Simulation summary

PET-OMat-S (machine-learned potential) predicts that CoNi4Si10 in I4/mmm (under biaxial strain of -2% in the (001) plane) has an energy relative to the unstrained cell of 4.648 meV/atom and a mean in-plane stress, positive in tension of -2.907 GPa. DFT-LDA predicts that TaWS4 in P-6m2 (remark: without LO-TO splitting) has a highest zone-center phonon frequency of 424 cm-1. DFT (PBEsol) predicts that a two-dimensional (2D) nanosheet of Mg2SnBr6 (+0.8% equibiaxial in-plane strain) has an ionization energy of 6.30 eV. PBE+D3(BJ) predicts that AlB3N4 in Imm2 (P = 0.5 GPa) has a lattice constant a of 2.636 Å, a lattice constant b of 13.04 Å, a lattice constant c of 4.703 Å, a density of 2.370 g/cm³, a mean distance to the nearest neighbour of 1.499 Å and a shortest distance from B to its first shell of neighbours of 1.366 Å. PET-MAD-S 1.6 (machine-learned potential) gives a sheet of TaPtS4 (+1.5% biaxial strain in its plane) a lowest optical phonon at the zone centre (negative if imaginary) of -92.82 cm⁻¹. GW (G₀W₀@PBE) predicts that RbSbF6 in R-3 (lattice parameters set to RbAsF6 values) has a calculated band gap of 9.69 eV. rev-vdW-DF2 gives TaMoSn2S8 in Pmm2 (remark: doubtful: it relaxed to a cell whose proportions differ from the given one's by over 8%) a formation energy of -0.54 eV/atom. DFT (PBE) gives ZrGeO4 in I-4m2 a mean electron effective mass of 0.62 m_e.